Simulation summary

| Compound | Case | Method | Remark | Harmonic wavenumber (intensity-weighted mean) [cm-1] |
|---|---|---|---|---|
| SiO2(101) (α-cristobalite, 4.9 single silanols/nm²) | band of the rock of CH3 bonded to O (6 modes per cell) at the reacting site before the step O-Hf(OMe)3* + H2S → O-Hf(OMe)2(SH)* + MeOH (earlier: Hf(OMe)4 monomer binds at O-H and loses OMe as MeOH), 1.6 nm² cell | GGA-PBEsol | such values missed their lab check in r2SCAN+rVV10 | 1133 |